PdNi(100) surface (space group C2/m), t_film = 8.5 Å by DFT-PBEsol → work function φ 5.21 eV
Si3C2Ge (space group I-4m2) by DFT-PBEsol → mean density of states in a window of roughly ±0.4 eV centred on E_F 0.203 states/eV per atom
Ga6Te3SeS2, sheet by PBE+D3(BJ) → theoretical band gap 1.02 eV
MoGeSi(110) surface (space group I4mm), t_film = 9.2 Å by DFT-PBE → mean density of states in a window of roughly ±0.2 eV centred on E_F 0.536 states/eV per atom
BiSbI6, 2D form by hybrid DFT (HSE06) → EA 3.71 eV
CuAu-ordered Ga2SbAs, In substitutional on Ga, 1/16 substitution by MACE-MPA-0 (machine-learned potential) → energy of substitution 0.23 eV
WMn2B4 (space group Immm), (010) surface, 4.6 Å film by DFT-PBE → surface energy σ 3.25 J/m²
PdCd3(111) surface (space group Pm-3m), t_film = 4.8 Å by DFT-PBEsol → surface energy σ 0.75 J/m²
PtNiAl2(110) surface (space group Pmmm), t_film = 6.4 Å by DFT (r2SCAN) → work function φ 4.83 eV
TiCrN2 (space group P4/mmm), (110) surface, 4.2 Å film by DFT (r2SCAN) → mean density of states in a window of roughly ±0.2 eV centred on E_F 0.372 states/eV per atom, DOS spin polarization near E_F 16.64 %, maximum site-projected spin moment 2.995 μB
GaAlAsP (space group P3m1) by DFT (r2SCAN) → cell parameter a 3.924 angstrom, cell length c 6.467 angstrom, mass per unit volume 3.901 g cm⁻³, average nearest-neighbor distance ⟨d_NN⟩ 2.393 angstrom, P–neighbour distance averaged over the 4 closest atoms 2.390 angstrom
WMoN2(11-20) surface (space group P63/mmc), t_film = 4.2 Å by DFT-PBE (remark: doubtful: it includes the strain energy of another functional's geometry) → surface energy σ 2.44 J/m²
Hf2Sn2S3Te5 (space group Pm) by r²SCAN+D3(BJ) → volume per atom 29.3 A^3/atom
alpha-MgH2(100) surface (space group P42/mnm), t_film = 6.7 Å by SevenNet-l3i5 (machine-learned potential) → surface energy σ 0.49 J/m²
SnPtTe4(110) surface (space group Imma), t_film = 5.7 Å by PET-MAD-S 1.6 (machine-learned potential) → surface energy σ 0.28 J/m²
Sn4As3 (space group R-3m), neutral Sn vacancy (6-fold site), 28-atom simulation cell by optB88-vdW → mean density of states in a window of roughly ±0.4 eV centred on E_F 0.364 states/eV per atom